Simulation summary

We ran r2SCAN on Hf2VW [No. 225] (remark: doubtful) and found that its magnetic moment is 0.6 Bohr magnetons per atom.
When NNi2Si2Sr [No. 139] (+3% uniaxial strain along [100]) is calculated with LDA, the V/N is 14 Å^3/atom.